Calculated properties

crystal  space group  method  calculated bandgap [eV]
Cd2MnTe3  P3m1  hybrid DFT (HSE06)  2.0